Calculations on PZO (PbZrO₃) (P4mm) with r²SCAN yield a highest zone-centre vibration of the computed cell of 806.5 cm⁻¹.

Calculations on a (110) slab of PdNiSi₂ (P2₁/m) (8.6 Å thin film) with DFT-LDA (remark: doubtful: it includes the strain energy of another functional's geometry) yield a surface energy of 1.87 J/m².

With GGA-PBEsol, we obtain for a (110) slab of Ta₂NbRu₃ (P4/mmm) (6.4 Å thin film) a mean distance to the nearest neighbour of 2.632 Å, a distance between the film's outermost nuclei of 4.529 Å and a shortest distance between two atoms of 2.576 Å.

With GGA-PBE, we obtain for phosphorus-site silicon in ordered InAs₀.₂₅P₀.₇₅ (P-43m) (substitution level 1/12) a lattice constant a of 6.010 Å, a mean distance from the doped site to its 4 nearest neighbours of 2.582 Å and a change in volume per atom of 0.427 %.

With GGA-PBE, we obtain for a (010) slab of orthorhombic TiNiSi (Pnma) (7.3 Å thin film) (remark: doubtful: it includes the strain energy of another functional's geometry) a surface energy of 2.68 J/m².

With GGA-PBEsol, we obtain for a (111)-oriented slab of Ag₃In (around 10 angstroms thick, outermost indium swapped out for gold) (remark: doubtful) a density of states within about 0.2 eV of the Fermi level of 0.421 states/eV per atom.

Calculations on ThCr2Si2-type BaRh₂As₂ with PET-OMAD-S (machine-learned potential) yield a volume of 20.8 Å³ per atom.

Calculations on a neutral W interstitial in WMo3S8 (P-6m2) (48-atom cell) with GGA-PBEsol (remark: doubtful: the moment doesn't fit the electron count, so bands are partly filled on this k-mesh) yield a net spin moment of the cell of 1.5 μB and a largest spin moment on one atom of 1.513 μB.

Calculations on Fe₂CoNi (Pmmm) with SevenNet-0 (machine-learned potential) (remark: without LO-TO splitting) yield a top optical phonon of 265 cm⁻¹.

Calculations on Ge substituting for Ga in InGaO3 (R3c) (1 in 8) with GGA-PBEsol yield a substitution energy of 1.43 eV.

With GGA-PBE, we obtain for a (010) slab of ordered ZrSi₀.₅Ge₀.₅ (P2₁/m) (3.9 Å thin film) a work function of 3.88 eV.

Calculations on a (11-20) slab of Ni₂Cu₅ (R-3m) (3.8 Å thin film) with GGA-PBE yield a work function of 4.44 eV.

With GGA-PBEsol, we obtain for Nb₄C₃ (R3m) a density of states within about 0.2 eV of the Fermi level of 0.438 states/eV per atom.

Calculations on a (110) slab of B2 ScCu (13.8 Å thin film) with GGA-PBE yield a work function of 3.55 eV.

Calculations on cubic SrTaO₃ with LAK (remark: doubtful) yield a density of states within about 0.4 eV of the Fermi level of 0.253 states/eV per atom.

Calculations on a (100) slab of TiVO₄ (Cmmm) (9.8 Å thin film) with AM05 yield a density of states within about 0.2 eV of the Fermi level of 0.362 states/eV per atom, a spin polarisation near the Fermi level of 91.95 % and a largest spin moment on one atom of 0.989 μB.

With r²SCAN, we obtain for a (11-20) slab of TiCrC₂ (R-3m) (5.9 Å thin film) a density of states within about 0.2 eV of the Fermi level of 0.720 states/eV per atom.

Calculations on MnCoBi4 (P2/m) with GGA-PBE yield a density of 10.56 g/cm³, a mean distance to the nearest neighbour of 2.672 Å, a lattice constant a of 5.935 Å, a lattice constant b of 3.663 Å, a lattice constant c of 6.871 Å and a β of the conventional cell of 90.05 °.

Calculations on a (11-20) slab of ordered AlP₀.₅As₀.₅ (R3m) (9.9 Å thin film) with DFT-LDA (remark: doubtful: it includes the strain energy of another functional's geometry) yield a surface energy of 0.99 J/m².

Calculations on a (100) slab of Fe₃Al₂Si₃ (P-1) (8.4 Å thin film) with BLYP yield a largest spin moment on one atom of 1.248 μB.

Calculations on Y2SiGeO7 (Cm) with WC (remark: doubtful: it includes the strain energy of another functional's geometry) yield an energy of formation of -2.96 eV per atom.

Calculations on a (10-10) slab of hcp ruthenium (P6₃/mmc) (7.0 Å thin film) with SevenNet-l3i5 (machine-learned potential) yield a surface energy of 2.98 J/m².

With PET-OMat-S (machine-learned potential), we obtain for InGaS₃ (R3c) an energy of formation of -0.49 eV per atom.

Calculations on a 2D slab of TiSnSe₄ with PW91 yield a density of states within about 0.4 eV of the Fermi level of 0.286 states/eV per atom.

With HSEsol, we obtain for a (11-20) slab of CuPt-type In₀.₅Ga₀.₅As (4.2 Å thin film) a calculated smallest direct gap of 2.364 eV. In experiments on bulk In0.5Ga0.5As (alloy, F-43m), the band gap is 0.81 eV.

Calculations on the (010) surface of TiGeO4 (Cmmm) (16.3 Å film) with vdW-DF2 yield a calculated band gap of 0.94 eV.

With r2SCAN+rVV10, we obtain for a 2D slab of Ga₃SeS₂ (C2/m) (2-layer stack) an electron affinity of 3.65 eV.

With GGA-PBEsol, we obtain for LaZn₃Pt₂ (P6/mmm) a density of states within about 0.4 eV of the Fermi level of 0.469 states/eV per atom and an energy of mixing from LaZn5 and LaPt5 in the P6/mmm structure of -219.2 meV/atom.

With GLLB-SC, we obtain for Sr₂Ca₂SiGe (Pmn2₁) a calculated smallest direct gap of 1.224 eV.

Calculations on a neutral copper interstitial in 1T-titanium diselenide (biaxially strained by -3.6% in the (0001) plane, cell of 27 atoms) with PBE+D3(BJ) yield a largest shift of a host atom of 0.091 Å.

Calculations on HfZrCO (R3m) with GGA-PBE yield a density of states within about 0.4 eV of the Fermi level of 0.286 states/eV per atom.

Calculations on the (110) surface of SiO2 (C2221) (4.4 Å film) with r²SCAN yield a mean distance to the nearest neighbour of 1.623 Å, a distance between the film's outermost nuclei of 2.234 Å and a shortest distance between two atoms of 1.604 Å.